| formula | space group | system | theory | remark | result |
|---|---|---|---|---|---|
| initially bare Ir(111), after adsorbing 7.9 Cl per nm² | - | 0.76 nm² cell | r2SCAN+rVV10 | - | mean Bader charge on adsorbed Cl coordinated to 3 Ir at the fcc site -0.28 e; mean chlorine–iridium bond length for added chlorine bound to 3 iridium atoms in a face-centered cubic hollow site 2.445 angstrom |
| the reaction SiHF2* → SiF2* + H* on Si-terminated Mo3Si(110) | - | - | r2SCAN+rVV10//rev-vdW-DF2 | not checked against measurements | ΔE$_{rxn}$ (species adsorbed separately) 0.35 eV |
| low-density non-crystalline InGaZnO$_{4}$ (mass density 5.24 g/cm³) | - | O atom (neighbours Ga at 1.87 Å (which has 4 O), Zn at 1.89 Å (4 O), In at 2.12 Å (5 O)), undefected host, quenched structure no. 1, broadening width 1 eV, energies corrected to reproduce the experimental peak in ZnO | r2SCAN with a full core hole | such values missed their lab check; a learned potential made the glass | oxygen K-edge XAS onset (0.25 Mb cross-section threshold) 531.82 eV; O K-edge XAS centroid (528–548 eV) 538.63 eV; O K-edge XANES peak energy (peak 1 of 3) 533.6 eV; energy of the 2nd of 3 peaks in the O K-edge XANES 537.0 eV; O K-edge photoabsorption peak location (no. 3 of 3) 545.9 eV |
| Ni2Al3 | P-3m1 | (10-11) surface, outer planes as cut: Ni/Ni/Al/Al2 at depths of 0.0/0.1/1.4/1.5 Å, axes: 4.0 × 4.0 × 4.9 Å | RPBE//rev-vdW-DF2 | not checked against measurements | work function Φ 4.20 eV |
| gaseous SiMe | - | name: methylsilicon | CCSD(T)//ωB97X-D3(BJ) | not checked against measurements | vertical IP 7.10 eV; adiabatic ionization potential 7.01 eV; vertical electron affinity 0.75 eV; vertical electron detachment energy of the anion 0.89 eV |
| O-vacancy defect near the interface of an amorphous HfO$_{2}$ film on amorphous In$_{3}$GaZn$_{2}$O$_{8}$ | - | 6.0 Å into the amorphous HfO2 from interface 2, total charge +2, reaction: H in the O vacancy + H on a nearby anion → the vacancy + H2 | HSE06 | one path at one site in one model; not checked against measurements | forward reaction barrier 1.94 eV; E$_{TS}$ − E$_{FS}$ 0.47 eV; energy change of the reaction (products minus reactants) 1.47 eV |
| the aqueous cleavage of the Si-Si bond of SiH(OSiH3)(SiH3)-SiH3 (a cluster model of silicon's native oxide) by water | - | 3 further explicit waters, in pure water, an alternative to the lowest path found, associative path | LC-ωPBE-D3(BJ)/SMD//B3LYP-D4 | this method missed its lab check | overall free-energy barrier ΔG‡ (25 °C, largest climb from the reactants or any earlier minimum) 120.6 kJ mol⁻¹ |
| tungstenite (tungsten disulfide) | P6$_{3}$/mmc | Ca incorporated on the W sublattice (Ca$_\text{W}$) | r2SCAN+rVV10 | this charge state isn't settled | Bader charge of the Ca atom in charge state -2 1.28 e |
| rutile TiO$_{2}$ with 1 Ti replaced by Ga and 1 interstitial hydrogen in a supercell of 8 formula units | - | lowest-energy config. found, stress = 0, SG P1, ideal rutile axes, a ≤ b | PBEsol on r2SCAN+rVV10 geometries | not checked against measurements | average gallium Born charge along a 3.83 e; average Born effective charge of Ga along the b axis 3.77 e; mean cc component of the Born effective charge tensor of Ga 4.12 e; average titanium Born charge along a 5.77 e; average Born effective charge of Ti along the b axis 5.93 e; mean cc component of the Born effective charge tensor of Ti 7.02 e |
| amorphous In-Ga-Zn oxide (In:Ga:Zn = 2:1:1) | - | O atom (bonded to 1 In, 1 Ga and 2 Zn; 2.36 Å from the defect) at an O vacancy (charge 0; the missing O was bonded to 2 In and 2 Zn; nearest metals In at 1.3 Å, In at 1.8 Å, Zn at 2.3 Å, Zn at 2.7 Å and Ga at 3.5 Å) | r2SCAN | not checked against measurements; a learned potential made the glass; includes a lasting rearrangement of the glass; with the core hole its sign may differ | ΔE$_{B}$(O 1s, initial state) with respect to the pristine-film O average 0.46 eV; initial-state O 1s core-level binding energy shift relative to the same atom in the defect-free structure -0.12 eV |
| CrCl(OH)$_{3}$(H$_{2}$O)$_{2}$⁻ (aq) | - | octahedral structure, 2S + 1 = 4 | B3LYP-D4/C-PCM with no outer waters | - | length of the O–H bond to the most positive H atom 0.971 angstrom; ZPE correction 231.1 kJ mol⁻¹; coordination number of Cr 6 |
| LiPd | P-6m2 | after r2SCAN structural relaxation | PBEsol + Boltzmann transport with a constant relaxation time | the same calculation in r2SCAN missed its lab check on Hall coefficients for a constant mean free path; so anisotropic that a polycrystal's value can lie far from the mean | ordinary R$_{H}$ at 295 K (H ∥ a, low-field limit, negative if electron-like) -1.22 ×10⁻¹⁰ m³/C; ordinary weak-field Hall coefficient at 295 K with the field along the c axis (negative for electron-like carriers) -1.67 ×10⁻¹⁰ m³/C; direction-averaged ordinary low-field Hall coefficient R$_{H}$ at 295 K (negative for electrons) -1.37 ×10⁻¹⁰ m³/C |
| transition state of the gas-phase reaction C6H5NH2 + Si(OH)3(Si(OH)3) → SiH(OH)3 + Si(OH)3(NHC6H5) | - | singlet path; second reactant: a molecular model of an oxygen vacancy, which is an Si-Si bond; surface modeled: silica | ωB97X-D3(BJ) | - | length of the forming Si–N bond 1.89 angstrom; Mayer bond order of the incipient Si···N bond 0.73 |
| dissociation of CH$_{3}$NH$_{2}$* into CH$_{2}$NH$_{2}$* and H* on the Si-terminated TiSi(210) surface (lattice parameters b < c < a) | - | - | rev-vdW-DF2 | not checked against measurements | ΔE$_{rxn}$ (species adsorbed separately) 0.60 eV |
| the fourth transition state in the aqueous cleavage of the Si-N bond of Si(NH2)2F-NHSiH3 (a cluster model of silicon nitride) by water | - | 4 further explicit waters, in pure water, associative path; at this point: H transfer | B3LYP-D4/C-PCM | - | d(Si–N) for the bond to the leaving group 1.827 angstrom; magnitude of the imaginary vibrational frequency 447 1/cm |
| aqueous half-reaction [MoOF3(OH)(H2O)]⁻ + e⁻ ⇌ [MoF3(OH)3]²⁻ | - | - | ωB97M-V/C-PCM//B3LYP-D4 with no outer waters and a literature proton hydration energy | the same calculation in ωB97M-V/SMD missed its lab check; a species may have a lower form | standard reduction potential E° versus the standard hydrogen electrode -1.05 V |
| dissociation step *cyclo[C(CH$_{2}$CH$_{3}$)(SiCl$_{2}$)CHCHCHCH] → *EtC5H4 + *SiCl$_{2}$ on Ni$_{2}$Si(100) (δ phase, Ni-terminated, axes b < a < c) | - | - | harmonic transition-state theory on RPBE//rev-vdW-DF2 | - | base-10 logarithm of the forward reaction rate constant in s⁻¹ at 200 °C 4.3; base-10 logarithm of the forward reaction rate constant in s⁻¹ at 300 °C 6.1; base-10 logarithm of the forward reaction rate constant in s⁻¹ at 400 °C 7.4; log10 of the reverse reaction rate per site in s⁻¹ at unit coverages and 300 °C 3.3 |
| one Mg atom on free-standing graphene with a 21.8° tilt boundary of pentagons and heptagons | - | - | rev-vdW-DF2 on r2SCAN+rVV10 geometries | the same calculation in r2SCAN+rVV10 missed its lab check | E$_{b}$ at the lowest-energy site, relative to the free atom (positive = bound) -0.21 eV; E$_{TS}$ (through-sheet penetration, free atom = 0) 6.28 eV; energy at the most stable site relative to an adatom on the pristine sheet 0.36 eV; transition-state energy for passing through the sheet, relative to an adatom on the pristine sheet 6.43 eV |
| zinc blende SiGe | - | vacancy–vacancy defect pair (Vac$_\text{Ge}$–Vac$_\text{Si}$), an ordered alloy, charge +1, spin 1/2, about Cs symmetry, nucleus: Si with 3 Ge at 2.39 to 2.40 Å, with the most spin | HSE06 | the isotropic part lacks core polarization | isotropic part of the ²⁹Si hyperfine tensor -277 MHz; ²⁹Si dipolar hyperfine coupling T (A∥ = a$_{iso}$ + 2T) -46.8 MHz |
| α-cristobalite SiO$_{2}$(101) with 4.9 single Si-OH groups per nm² | - | reaction O-AlCl2* + H2O → O-AlCl(OH)* + HCl (co-reactant's ligand exchange; following O-H* + AlCl3 → O-AlCl2* + HCl; the grafted Al is bonded to one O and one OH of the surface), periodic surface cell, 1.63 nm² | transition-state theory on ωB97M-V//r2SCAN+rVV10 | r2SCAN+rVV10 missed its lab check on barriers; a higher saddle may lie on the way; the products lie above the transition state | log10 of the rate in s⁻¹ per unoccupied site for gas-phase reactant at 1 Torr crossing the barrier at 200 °C -1.0; log10 of the rate in s⁻¹ per unoccupied site for gas-phase reactant at 1 Torr crossing the barrier at 300 °C -0.5; log10 of the rate in s⁻¹ per unoccupied site for gas-phase reactant at 1 Torr crossing the barrier at 400 °C -0.2; log10 k (s⁻¹) for barrier crossing from the adsorbed state, 100 °C -2.4; log10 k (s⁻¹) for barrier crossing from the adsorbed state, 200 °C 0.8; log10 k (s⁻¹) for barrier crossing from the adsorbed state, 300 °C 2.9 |
| the Σ9 (7 7 10)/(-1 -1 14)[1-10] asymmetric tilt grain boundary in bcc W | - | - | RPBE | not checked against measurements | W$_{sep}$ (work of separation) 4.46 J m⁻² |
| clean Si0.75Ge0.25(001)-2×1, strained to the lattice of Si (−1.0%) | - | reaction BH3(g) → BH2* + H* (dissociative adsorption) at the two atoms of one dimer (bare Si and bare Si), 2.36 nm² cell | HSE06-D3(BJ)//r2SCAN+rVV10 | r2SCAN+rVV10 missed its lab check on barriers; one random arrangement of the alloy | transition-state energy relative to the adsorbed state 0.10 eV; ΔE‡ measured from the infinitely separated reactants -2.01 eV; energy barrier of the reverse step 0.01 eV |
| Al$_{8}$Mo$_{3}$ | C2/m | Al vacancy defect (Vac$_\text{Al}$), angle between the a and c axes of 101° | RPBE | the same calculation in r2SCAN missed its lab check on diffusion in compounds | migration barrier along the a axis 1.02 eV; Q$_{a}$ (E$_{f}$ + E$_{m}$), stoichiometric crystal at 300 °C 2.93 eV; migration barrier along b 0.67 eV; activation energy for diffusion along b (formation + migration), stoichiometric crystal at 300 °C 2.59 eV; diffusion barrier along [010] with the lowest metastable state along the pathway as the energy zero 0.53 eV |
| freestanding HfO$_{2}$ membrane with (101) faces and 5 cation layers, derived from the tetragonal P42/nmc polymorph | - | Miller indices referred to a 3.6 × 3.6 × 5.2 Å cell, NH substituted for O, 2 per 45 Å² surface cell on each side | r2SCAN+rVV10 | not checked against measurements; it may have no barrier to the lower form; only metastable | surface energy γ (mean of both faces, relative to the crystal and free NH3 and H2O at 0 K) 2.24 J m⁻²; ΔE vs. bulk m-phase (P21/c) and free NH$_{3}$ and H$_{2}$O at 0 K 753.9 meV per cation; total-energy change per substitution of NH for O on the bare film, with uptake of NH$_{3}$ and release of H$_{2}$O (negative when energetically favoured) 0.959 eV; excess energy over the most stable geometry identified for the same slab 13 meV per cation |
| non-crystalline In–Ga–Zn oxide with [In]:[Ga]:[Zn] = 4:1:1 | - | O vacancy holding one H (charge 0; as H on metal; the missing O was bonded to 2 In, 1 Ga and 1 Zn; nearest metals Zn at 1.9 Å, In at 1.9 Å, Zn at 2.7 Å, In at 2.7 Å and In at 3.5 Å) | r2SCAN | not checked against measurements; a learned potential made the glass; it may ionize in a larger cell; this form is never the stable one in HSE06 | rms width of the whole ESR spectrum from In, Ga and H hyperfine coupling 155.1 mT; overall ESR hyperfine broadening from In, Ga and H nuclei (standard deviation σ, single dominant nucleus excluded) 15.8 mT; spin participation ratio (as a fraction of a cell of about 170 atoms) 0.060 |
| gas-phase reaction TiBr4 + H2 → TiHBr3 + HBr | - | - | r2SCAN-D4//PBE0-D3(BJ) | not checked against measurements | ΔH(298 K) of reaction 182.5 kJ mol⁻¹ |
| YCl$_{2}$(OH$_{2}$) + Cl⁻ channel of DEA to gaseous YCl$_{3}$(OH$_{2}$) | - | - | B2GP-PLYP-D3(BJ)//ωB97X-D3(BJ) | not checked against measurements | thermochemical threshold at 0 K 2.10 eV |
| amorphous oxide of In and Ga in the atomic ratio 3:1 | - | In atom (bonded to 4 O; 3.44 Å from the defect) at an O vacancy holding one H (charge +1; as H on metal; the missing O was bonded to 3 In and 1 Ga; nearest metals Ga at 1.8 Å, In at 2.3 Å, In at 2.4 Å, In at 2.8 Å and In at 3.7 Å) | r2SCAN | such values missed their lab check, which had only other elements; a learned potential made the glass | C_Q (e²qQ/h) of ¹¹⁵In -273 MHz; electric field gradient asymmetry parameter 0.41 |
| gas-phase ReBr$_{2}$ fragmenting into ReBr and atomic bromine | - | - | CCSD(T)//ωB97X-D3(BJ) | not checked against measurements; a ground state's spin is unsure | dissociation energy at 0 K 3.96 eV |
| adsorbate-free Rh(111) | - | Cl atom (bonded to B, and to Rh of the surface; one of 3 alike) of intact adsorbed BCl3, adsorbate coverage of 1.01 per nm² | PBEsol ΔSCF on r2SCAN+rVV10 geometries | its lab check passed, but had no case like this; at best metastable, as a reacted form is lower | Fermi-referenced Cl 2p3/2 XPS binding energy calibrated to a single measured peak 199.06 eV |
| polar orthorhombic (Pca21) HfO2 with Y on 6.25% of the cation sites and compensating vacancies on 1.56% of the O sites | - | (111) film at -2% biaxial strain, one quasi-random Hf30Y2O63 cell | r2SCAN+rVV10 | - | density ρ 10.359 g/cm3; effective polar phonon frequency 318 1/cm |
| pseudomorphic Nb on Fe(100) | - | - | r2SCAN+rVV10 | - | epitaxial strain vs. relaxed bcc (100) of the film material (tension > 0) -13.3 %; biaxial strain ε vs. fcc (100) at equal volume per atom (tensile > 0) -2.7 % |